- WMoSeSTe2 [P3m1], 2 + 2 superlattice: PBE+D3(BJ) calculated VBM–CBM gap 0.3 eV
- NaLiNb2O6 [R3]: GW (G₀W₀@PBE) calculated VBM–CBM gap 4.6 eV